{"formula": "isolated system of one neutral antimony atom and one neutral hafnium atom", "case": "lowest electronic state found, positive when Hf carries the partial positive charge", "xc": "scalar-relativistic r²SCAN", "dipole moment at R = 0.4 Å [D]": 2.41, "dipole moment at R = 0.45 Å [D]": 2.68, "dipole moment at R = 0.5 Å [D]": 5.13, "dipole moment at R = 0.6 Å [D]": 5.70, "dipole moment at R = 0.7 Å [D]": 4.74, "dipole moment at R = 0.8 Å [D]": 4.00}
{"formula": "TaN", "sg": "P6̄m2, no. 187", "case": "silver diffusion by exchange with a vacancy, substituting for Ta, as a complex with a vacant Ta site", "xc": "HSE06 on r²SCAN geometries", "remark": "not checked against measurements; a hybrid on so coarse a k-mesh is unreliable in a metal; activation energies built on it missed their lab check", "in-plane migration barrier, (001) plane [eV]": 3.49}
{"formula": "Mo((CH3)3CN)2 adsorbed on Mo(110)", "xc": "RPBE//rev-vdW-DF2", "remark": "the same calculation in rev-vdW-DF2 missed its lab check; a ligand is bound by another atom than usual", "formation energy taking Mo(s), CH₄(g), NH₃(g) and H₂(g) as the reference states [eV]": 6.87}
{"formula": "amorphous In-Ga-Zn oxide (In:Ga:Zn = 1:3:2)", "case": "Ga atom (bonded to 4 O; 1.90 Å from the defect) at an O vacancy (charge +2; the missing O was bonded to 3 Ga; nearest metals Ga at 1.9 Å, Ga at 1.9 Å, Ga at 2.4 Å, Zn at 2.7 Å and Zn at 3.1 Å)", "xc": "r2SCAN", "remark": "not checked against measurements; a learned potential made the glass; without the cell's charged background, about 0.2 eV higher per unit of positive charge; with the core hole its sign may differ", "Ga 1s XPS binding energy shift (initial-state approximation) referenced to the mean of all Ga sites in the defect-free film [eV]": 0.57, "initial-state ΔBE(Ga 1s) vs. the same atom without the defect [eV]": 0.66}
{"formula": "amorphous oxide with a metal composition of In:Ga:Zn = 5:1:3", "case": "nearest metal to an H on metal at interstitial H (charge -1)", "xc": "LAK on r²SCAN geometries", "remark": "such values missed their lab check, which had only other elements; a learned potential made the glass; some sites include a lasting rearrangement of the glass; most sites probably have a lower form", "site-averaged magnitude of C_Q for ¹¹⁵In (9 sites with In in that position) [MHz]": 228, "¹¹⁵In C_Q magnitude (min. of 9 In sites) [MHz]": 116, "unsigned quadrupolar coupling C_Q of the ¹¹⁵In nucleus, greatest value among 9 sites where the species is In [MHz]": 358, "1σ scatter of absolute ¹¹⁵In C_Q values over 9 sites occupied by In [MHz]": 77}
{"formula": "VAl₃", "sg": "I4/mmm, no. 139", "case": "(213)-oriented surface, outer planes as cut: Al/Al/V/Al at depths of 0.0/0.4/0.7/1.1 Å, axes: 3.8 × 3.8 × 8.3 Å", "xc": "optB88-vdW//rev-vdW-DF2", "remark": "not checked against measurements", "vacuum work function [eV]": 4.30}
{"formula": "Al₃Ta", "sg": "I4/mmm, no. 139", "case": "native aluminum interstitial, Al-Al dumbbell on the Al site, approximately along ⟨001⟩, D0_22 structure", "xc": "r2SCAN", "point-defect relaxation volume from a 108-site supercell calculation [Å3]": 18.8}
{"formula": "MoOCl3 adsorbed on Si-terminated tetragonal MoSi2(112) precovered with 12.1 O per nm²", "case": "1.24 nm² cell", "xc": "optB88-vdW//rev-vdW-DF2", "remark": "the same calculation in rev-vdW-DF2 missed its lab check on clean surfaces; the surface itself rearranges; it may split as it lands; an adsorbed state may be short-lived; the layer has a lower arrangement that the search missed; may include a further rebuilding of the surface; it binds differently on the clean surface", "change in adsorption energy relative to the clean surface (positive = weaker binding) [eV]": 2.27}
{"formula": "the reaction Ru(CH3CH(CH2)CH3)F4* → Ru(CH3C(CH2)CH3)F4* + H* on Al-terminated RuAl(100)", "xc": "harmonic transition-state theory on RPBE//rev-vdW-DF2", "base-10 logarithm of the forward reaction rate constant in s⁻¹ at 200 °C": -11.0, "base-10 logarithm of the forward reaction rate constant in s⁻¹ at 300 °C": -6.8, "base-10 logarithm of the forward reaction rate constant in s⁻¹ at 400 °C": -3.8, "log10 of the backward rate constant in site⁻¹ s⁻¹ at 300 °C and unit coverages": -8.0}
{"formula": "amorphous InGaZnO4 of low density (4.75 g/cm³)", "case": "O atom (bonded to 2 In and 1 Ga; to 3 In and 1 Ga without the defect; 3.37 Å from the defect) at an O vacancy (charge 0; the missing O was bonded to 2 In, 1 Ga and 1 Zn; nearest metals Zn at 1.8 Å, Ga at 1.9 Å, In at 2.6 Å, In at 2.6 Å and Ga at 3.3 Å)", "xc": "HSE06 on r²SCAN geometries", "remark": "such values missed their lab check; a learned potential made the glass", "NQCC C_Q for ¹⁷O [MHz]": 2.21}
{"formula": "H₂O₂-mediated Si–O bond scission in the SiO₂ model cluster Si(OH)F₂-OSiH₃ in water without cleavage of the etchant's O–O bond", "case": "3 extra explicit H2O, [etchant] = 1 M, associative pathway", "xc": "ωB97M-V/SMD//B3LYP-D4", "remark": "this method missed its lab check", "electronic energy of the post-reaction complex with respect to the separated reactants [kJ/mol]": -6.2}
{"formula": "amorphous oxide with a metal composition of In:Ga:Zn = 1:3:6", "case": "O atom (bonded to 1 In, 1 Ga and 2 Zn; 3.07 Å from the defect) at interstitial H (charge -1; as H on metal; nearest metals Ga at 1.6 Å, Ga at 2.3 Å, Zn at 2.6 Å, Zn at 3.1 Å and Zn at 3.3 Å)", "xc": "LAK on r²SCAN geometries", "remark": "such values missed their lab check; a learned potential made the glass; usually not the lowest form at this charge; the sign means little, as η is near 1", "NQCC C_Q for ¹⁷O [MHz]": -2.57}
{"formula": "gas-phase electron-impact dissociative ionization AsH₂(NCO) + e⁻ → NCO⁺ + AsH₂ + 2e⁻", "xc": "B2GP-PLYP-D3(BJ)//ωB97X-D3(BJ)", "remark": "not checked against measurements", "thermochemical threshold at 0 K [eV]": 14.98}
{"formula": "RuOF* → RuO* + F* on Ru(0001) precovered with 23.6 B/nm²", "case": "slab cell with a surface area of 1.02 nm²", "xc": "harmonic transition-state theory on optB88-vdW//rev-vdW-DF2", "remark": "the same calculation in rev-vdW-DF2 missed its lab check on clean surfaces' barriers; a pose with a barely broken bond is lower; an adsorbed state may be short-lived; the layer has a lower arrangement that the search missed; the surface itself rearranges; the search may have missed a lower arrangement of the layer; only an estimate, as no saddle converged", "base-10 logarithm of the forward reaction rate constant in s⁻¹ at 200 °C": 12.3, "base-10 logarithm of the forward reaction rate constant in s⁻¹ at 300 °C": 12.4, "base-10 logarithm of the forward reaction rate constant in s⁻¹ at 400 °C": 12.4}
{"formula": "freestanding Hf₀.₅Zr₀.₅O₂ membrane with (1̄11) faces and 6 cation layers, derived from the monoclinic P21/c polymorph", "case": "Hf and Zr in alternate planes, bare, doped with 1 Sr for Hf and 1 O vacancy per 44 Å² cell, dopants in the outermost cation layer", "xc": "r²SCAN+rVV10", "remark": "not checked against measurements", "mean effective coordination number (ECoN) of Sr": 5.0, "⟨d_bond⟩ of Sr [Å]": 2.433, "mean QTAIM charge of Sr [e]": 1.64, "shortest Sr–V_O distance [Å]": 1.92, "mean change in the vectors of bonds distant from the dopant sites [Å]": 0.00}
{"formula": "cyclo[CH(SiI₂)CHCHCHCH]* ⟶ cyclo[CH(SiI)CHCHCHCH]* + I* on NiSi₂(111) with Si termination", "xc": "rev-vdW-DF2", "remark": "not checked against measurements", "reaction energy E_rxn, non-interacting separate adsorbates [eV]": -0.04}
{"formula": "amorphous oxide with a metal composition of In:Ga:Zn = 3:1:2", "case": "Ga atom (bonded to 4 O; 3.80 Å from the defect) at an O vacancy holding two H (charge 0; as two H on metals; the missing O was bonded to 1 In, 1 Ga and 2 Zn; nearest metals Zn at 1.9 Å, Ga at 1.9 Å, Zn at 2.2 Å, In at 2.8 Å and Ga at 3.4 Å)", "xc": "r2SCAN", "remark": "not checked against measurements; a learned potential made the glass; with the core hole its sign may differ", "Ga 1s XPS binding energy shift (initial-state approximation) referenced to the mean of all Ga sites in the defect-free film [eV]": 0.07, "initial-state ΔBE(Ga 1s) vs. the same atom without the defect [eV]": -0.24}
{"formula": "gas-phase reaction Al(iPr-amd)(CH3)2 → Al(CH3CH(CH3)NC(CH2)NCH(CH3)CH3)(CH3) + CH4", "case": "iPr-amd: N,N'-diisopropylacetamidinate", "xc": "CCSD(T)//PBE0-D3(BJ)", "remark": "the same calculation in ωB97M-V missed its lab check on main-group barriers", "enthalpy barrier at 298 K for one step [kJ/mol]": 257.0}
{"formula": "gaseous WCp(CO)2(NO)", "case": "name: dicarbonyl(cyclopentadienyl)(nitrosyl)tungsten", "xc": "r²SCAN-D4//ωB97X-D3(BJ)", "remark": "not checked against measurements", "first vertical ionization energy [eV]": 7.81, "adiabatic ionization potential [eV]": 7.73, "EA (vertical) [eV]": 0.31, "EA (adiabatic) [eV]": 0.86, "vertical detachment energy of the anion [eV]": 1.39}
{"formula": "ScAl₇N₈", "sg": "Cm, no. 8", "case": "antimony incorporated on the scandium sublattice, ordered alloy", "xc": "r²SCAN with HSE06 band edges", "remark": "a charge may not be stable", "E_ZPL (hole capture, initial charge +1) [eV]": 3.42, "Franck–Condon relaxation energy on hole trapping by the +1 charge state [eV]": 1.03, "average vibrational quantum for hole capture by a center of charge +1 [meV]": 74, "lower limit on the Huang–Rhys factor for hole capture by a center of charge +1": 13.9, "ΔE_b (classical, nonradiative hole capture, q = +1) [eV]": 1.40, "luminescence band width at room temperature for capture of a hole by the defect with charge +1 [eV]": 0.69}
{"formula": "amorphous oxide with a metal composition of In:Ga:Zn = 2:1:1", "case": "O atom (bonded to 2 In and 2 Zn at 2.03 to 2.25 Å), quenched structure 4, no defects", "xc": "HSE06 on r²SCAN geometries", "remark": "such values missed their lab check; a learned potential made the glass", "NQCC C_Q for ¹⁷O [MHz]": 3.20}
{"formula": "amorphous SiO₂ with 4.1×10¹⁴ OH/cm²", "case": "reaction O-H* + Hf(MeCp)2Me(OMe) → O-Hf(MeCp)2Me* + MeOH (Hf(MeCp)2Me(OMe) = methoxo(methyl)bis(methylcyclopentadienyl)hafnium) at a full inhibitor layer of bis(dimethylamino)dimethylsilane (bound by SiMe2(NMe2)2 + H* → SiC4H12N* + C2H7N; 2.1 per nm²), less one molecule per cell,, 1.45 nm² periodic slab, gas held at 10 Pa", "xc": "transition-state theory on HSE06-D3(BJ)//r²SCAN+rVV10", "remark": "not checked against measurements; one patch of a glass that a learned potential made; the reference layer relaxed to a lower form; the slab has a lower form; with estimated vibrations", "log10(net TOF / s⁻¹) at 150 °C, without competing reactions": -1.2, "log10(net TOF / s⁻¹) at 250 °C, without competing reactions": -1.7, "log10(net TOF / s⁻¹) at 350 °C, without competing reactions": -2.1}
{"formula": "otherwise clean Si(001)-2×1, with one Sn atom just under the site", "case": "reaction H* + H* → H2(g) (recombinative desorption) at neighbouring atoms of two dimers in one row (Si-H and Si-H), 2.36 nm² cell", "xc": "RPBE//r²SCAN+rVV10", "remark": "r2SCAN+rVV10 missed its lab check on barriers", "energy barrier [eV]": 1.62, "barrier for the back reaction of the adsorbed products [eV]": 0.37}
{"formula": "H-passivated Si(110) with a single H bonded to every outermost Si atom", "case": "reaction Si-H* + SiH3Me → Si-SiH2Me* + H2 (SiH3Me = methylsilane), 1.25 nm² periodic slab, gas held at 10 Pa", "xc": "transition-state theory on optB88-vdW//r²SCAN+rVV10", "remark": "not checked against measurements", "log10(k_des/s⁻¹) of the gaseous product at 250 °C": 11.3}
{"formula": "HF-assisted hydrolysis of the Si–O bond in the SiO₂ cluster model Si(OH)₃-OSi(OH)₃ in aqueous solution", "case": "3 extra explicit H2O, [etchant] = 1 M, associative pathway", "xc": "ωB97M-V/C-PCM//B3LYP-D4", "remark": "this method missed its lab check", "Gibbs free energy of the reactant complex relative to the separated reactants at 25 °C [kJ/mol]": 19.1, "ΔG(separated reactants → TS1) for Si-O formation with 2 H transfers at 25 °C [kJ/mol]": 92.0, "free energy of the adduct intermediate relative to the isolated reactants at 25 °C [kJ/mol]": 77.6, "Gibbs free energy of TS2 (Si–O bond cleavage with 2 H transfers) relative to the separated reactants at 25 °C [kJ/mol]": 98.0, "ΔG_PC relative to isolated reactants (T = 25 °C) [kJ/mol]": 28.6}
{"formula": "amorphous indium-gallium oxide (1:5 In:Ga)", "case": "Ga atom (bonded to 4 O; to 5 O without the defect; 2.13 Å from the defect) at an O vacancy (charge 0; the missing O was bonded to 3 Ga; nearest metals Ga at 1.5 Å, Ga at 1.8 Å, Ga at 2.1 Å, Ga at 3.2 Å and Ga at 3.5 Å)", "xc": "HSE06 on r²SCAN geometries", "remark": "such values missed their lab check; a learned potential made the glass", "NQCC C_Q for Ga-71 [MHz]": -21.2}
{"formula": "*CH₃N(CH₃)CH₂C(CH₃)(O)O → *CH₃N(CH₂)CH₂C(CH₃)(O)O + *H over Cu(111)", "xc": "r²SCAN+rVV10//rev-vdW-DF2", "remark": "not checked against measurements", "reaction energy E_rxn, non-interacting separate adsorbates [eV]": 0.61}
{"formula": "amorphous oxide with a metal composition of In:Ga:Zn = 1:1:4", "case": "Zn atom (with a share of the trapped electrons; neighbours O at 1.97, 2.09 and 2.11 Å; nearest metal Zn at 2.42 Å; 1.53 Å from the defect) at an O vacancy holding one H (charge -1; as H on metal; the missing O was bonded to 4 Zn; nearest metals Zn at 1.5 Å, Zn at 1.7 Å, In at 2.1 Å, Zn at 2.7 Å and Zn at 3.3 Å)", "xc": "r2SCAN", "remark": "a learned potential made the glass; it may ionize in a larger cell; metals trap two of the electrons, and in HSE06 such forms are almost never as stable as charge +1", "defect-induced increase in the s-electron population of the atom's sphere": 0.08}
{"formula": "amorphous indium-gallium oxide (1:1 In:Ga)", "case": "In atom (bonded to 6 O; 3.68 Å from the defect) at an O vacancy holding one H (charge -1; as H on metal; the missing O was bonded to 2 In and 1 Ga; nearest metals In at 1.8 Å, In at 2.1 Å, Ga at 2.1 Å, In at 3.7 Å and Ga at 3.7 Å)", "xc": "r2SCAN", "remark": "not checked against measurements; a learned potential made the glass; metals trap two of the electrons, and in HSE06 such forms are almost never as stable as charge +1; without the cell's charged background, about 0.2 eV higher per unit of positive charge; with the core hole its sign may differ", "In 1s XPS binding energy shift (initial-state approximation) referenced to the mean of all In sites in the defect-free film [eV]": -0.05, "initial-state ΔBE(In 1s) vs. the same atom without the defect [eV]": 0.03}
{"formula": "amorphous Si₃N₄ with 4.3 NH₂ and 4.3 NH per 100 Å² of surface", "case": "reaction aniline → NHPh* + H* (by N-H scission, opening one of the surface's Si-N bonds), in-plane cell area 1.16 nm²", "xc": "r²SCAN+rVV10", "remark": "this method missed its lab check on barriers; its edge-sharing tetrahedra may be unusually reactive; one patch of a glass that a learned potential made; the adsorbed and transition states count from slightly different forms of the surface; the slab has a lower form", "activation barrier from the adsorbed state [eV]": 1.58}
{"formula": "a 2-atom Cu cluster on monolayer MoS2", "case": "lowest form found, unreacted with the surface", "xc": "r²SCAN+rVV10", "remark": "this method missed its lab check", "per-atom dissociation energy of the supported cluster into isolated adatoms [eV]": 0.25, "energy required to detach a single atom from the cluster onto the bare surface as an isolated adatom [eV]": 0.50, "energy per atom above the bulk-metal reference [eV]": 2.11, "E_bind per atom, free-atom reference (positive = stable) [eV]": 2.03}
{"formula": "Rh", "sg": "Fm-3m", "case": "C trapped at a vacancy, vacancies in equilibrium, under 1 bar each of CH4 and H2, if no compound forms", "xc": "PBEsol on rescaled r²SCAN geometries", "remark": "not checked against measurements", "log₁₀ c_eq (dissolved C atoms per host atom, T = 100 °C)": -40.4, "log₁₀ c_eq (dissolved C atoms per host atom, T = 400 °C)": -19.7, "log₁₀ c_eq (dissolved C atoms per host atom, T = 800 °C)": -9.9}